FeWS2Se2 (C2/m, #12), on the lattice of SnWS2Se2 by r2SCAN+rVV10 → mean density of states in a window of roughly ±0.2 eV centred on EF 0.591 states/eV per atom, largest on-site spin moment 3.567 μB